DFT-r2SCAN gives O substituting for Sb at the Al core of a 90° Shockley partial in AlSb [F-43m, cubic] (Burgers vector 1/6⟨112⟩, line along ⟨110⟩, glide plane (111), core structure: glide set, with the double-period reconstruction, one defect per 17.5 Å of line) an O nearest-neighbour distance at the dislocation core (q = +1) of 1.83 Å, a Löwdin charge on O at the dislocation core in charge state +1 of -0.82 e, a separation between the most favourable binding site and the centre of the dislocation core in charge state +1 of 1.3 Å and an excess Voronoi cell volume in the defect-free core at its preferred segregation site (charge state +1) of 2.3 %.

DFT-r2SCAN gives O_C at the C core of the Lomer edge dislocation in SiC [F-43m, cubic] (Burgers vector 1/2⟨110⟩, line along ⟨110⟩, glide plane (001), core structure: 5/7 ring, one defect per 12.3 Å of line) (remark: the crystal between the cell's cores is strongly sheared) a nearest-neighbour distance of O in the bulk, charge state +2 of 2.00 Å and a net charge on the oxygen atom from Löwdin population analysis, for the bulk defect with total charge +2 of -0.68 e.